Computed values

1. MgCaBa (#107): WC (remark: doubtful: it relaxed to a cell whose proportions differ from the given one's by over 8%) elastic Debye temperature θ$_{D}$ 192.8 K
2. Cs$_{2}$Ca$_{2}$SbBi (#99): HISS+SOC elastic Debye temperature θ$_{D}$ 140.2 K
3. VMo$_{2}$ZrSi$_{4}$ (#25): PBEsol elastic Debye temperature θ$_{D}$ 417.5 K
4. Al$_{2}$GaN$_{3}$ (#44): PET-OMAD-S (machine-learned potential) elastic Debye temperature θ$_{D}$ 758.6 K
5. GaFe$_{7}$ (#139): PBEsol elastic Debye temperature θ$_{D}$ 463.5 K
6. Al$_{5}$InN$_{6}$ (#157): PBEsol elastic Debye temperature θ$_{D}$ 751.5 K
7. Ni$_{2}$HfCa (#123): PBEsol elastic Debye temperature θ$_{D}$ 292.4 K
8. InGa$_{3}$PBi$_{3}$ (#25): PBEsol elastic Debye temperature θ$_{D}$ 177.6 K
9. ScCsO$_{2}$ (#194): HSE06 elastic Debye temperature θ$_{D}$ 412.6 K
10. AuTiZr (#107): LDA elastic Debye temperature θ$_{D}$ 294.5 K
11. AuMgBa$_{2}$ (#123): PBEsol elastic Debye temperature θ$_{D}$ 150.8 K
12. Sr2Ca2Bi2S (I4/mmm): PBEsol elastic Debye temperature θ$_{D}$ 229.0 K
13. Al$_{2}$InPAs$_{2}$ (#119): LDA elastic Debye temperature θ$_{D}$ 349.0 K, hole effective mass m$_{h}$* harmonically averaged over directions 0.203 m₀
14. ordered Mg$_{0.25}$Cd$_{0.75}$S$_{0.5}$Se$_{0.5}$ (#6): HSE06 elastic Debye temperature θ$_{D}$ 221.9 K
15. InAsO$_{4}$ (#63): PET-OMAD-S (machine-learned potential) elastic Debye temperature θ$_{D}$ 388.8 K
16. Al$_{4}$Cu$_{2}$Rh (#65): LDA elastic Debye temperature θ$_{D}$ 536.1 K
17. TaMg$_{2}$N$_{3}$ (#12): PBEsol elastic Debye temperature θ$_{D}$ 668.9 K
18. ordered Na$_{2}$AuP$_{0.5}$Sb$_{0.5}$ (#38): PBEsol elastic Debye temperature θ$_{D}$ 194.6 K
19. AuLaO (#129): HISS elastic Debye temperature θ$_{D}$ 193.8 K
20. Ag3CuIn2 (Pm): PBEsol elastic Debye temperature θ$_{D}$ 237.4 K
21. AlGa$_{2}$In$_{3}$As$_{6}$ (#21): PET-OMAD-S (machine-learned potential) elastic Debye temperature θ$_{D}$ 266.2 K
22. Sr4ZnS5 (I4/mmm): HSE06 elastic Debye temperature θ$_{D}$ 332.2 K
23. TiSiC$_{2}$ (#156): PBEsol elastic Debye temperature θ$_{D}$ 684.2 K
24. V$_{2}$CO (#160): PBEsol elastic Debye temperature θ$_{D}$ 700.1 K
25. ordered RbMg$_{0.5}$Cd$_{0.5}$As (#115): PBEsol elastic Debye temperature θ$_{D}$ 208.9 K
26. C3GeNbSi2Sn (Cm): PBEsol elastic Debye temperature θ$_{D}$ 409.1 K
27. HfZrO4 (Pmn21): r²SCAN elastic Debye temperature θ$_{D}$ 518.8 K
28. FeTlB$_{2}$O$_{6}$ (#148): PBEsol (remark: not the ground state) elastic Debye temperature θ$_{D}$ 491.7 K
29. BeSiSb2 (I-42d): LDA elastic Debye temperature θ$_{D}$ 341.2 K
30. PtNi$_{8}$La$_{2}$Si (#71): PBEsol elastic Debye temperature θ$_{D}$ 358.6 K
31. LiKTe (#194): PBEsol elastic Debye temperature θ$_{D}$ 222.1 K
32. ZnCd$_{2}$Se$_{2}$Te (#156): PBEsol elastic Debye temperature θ$_{D}$ 196.6 K